DFT results

Calculations on cubic Co4IrZr (space group F-43m, No. 216) (+1.5% uniaxial strain along [001]) with HISS yield a magnetic moment per atom of 1.49 μB/atom.

Calculations on monoclinic Co3FePt (space group P2_1/m, No. 11) (at 12 GPa) with HSE06 yield a magnetic moment per atom of 1.89 μB/atom.

Calculations on pyrolusite (MnO2) (-0.75% biaxial strain in the (001) plane) with LDA yield a magnetic moment per atom of 0.00 μB/atom.

With HSE06, we obtain for monoclinic LiO6RuY2 (space group C2/m, No. 12) (at 20 GPa) a magnetic moment per atom of 0.30 μB/atom.

Calculations on orthorhombic CoFe2Ni5 (space group Pmmm, No. 47) (-1.2% uniaxial strain along [001]) with PBEsol yield a magnetic moment per atom of 1.27 μB/atom.

Calculations on tetragonal Co2Fe4MnPt (space group I4/mmm, No. 139) with PBEsol yield a magnetic moment per atom of 2.20 μB/atom.

With r2SCAN, we obtain for tetragonal FeIn3Pt12 (space group P4/mmm, No. 123) a magnetic moment per atom of 0.32 μB/atom.

With AM05, we obtain for rhombohedral Ir2MgMn (space group R-3m, No. 166) a magnetic moment per atom of 0.00 μB/atom.

Calculations on hexagonal CdGaGd (space group P6_3/mmc, No. 194) with PBEsol+SOC yield a magnetic moment per atom of 2.45 μB/atom.

Calculations on tetragonal FeNi2V (space group P4/mmm, No. 123) with LDA (remark: doubtful) yield a magnetic moment per atom of 0.21 μB/atom.

With PBEsol+SOC, we obtain for tetragonal HfS4V (space group I-4, No. 82) (spins alternating (110) planes) a magnetic moment per atom of 0.00 μB/atom.

With r2SCAN, we obtain for monoclinic BaFeO6Se (space group C2, No. 5) (spins up-up-down-down) a magnetic moment per atom of 0.00 μB/atom.

Calculations on Ru2IrCo3Ni2 (space group Pmmm) (+1.5% biaxial strain in the (001) plane) with r2SCAN+rVV10 yield a magnetic moment per atom of 1.14 μB/atom.

Calculations on hexagonal GdH3 (space group P6_3/mmc, No. 194) with PBEsol yield a magnetic moment per atom of 1.75 μB/atom.

Calculations on cubic CrNSc3 (space group Pm-3m, No. 221) with r2SCAN+SOC (remark: not the ground state) yield a magnetic moment per atom of 1.10 μB/atom.

Calculations on orthorhombic Co2Ga2IrMn2Pd (space group Fmm2, No. 42) with BEEF-vdW yield a magnetic moment per atom of 1.17 μB/atom.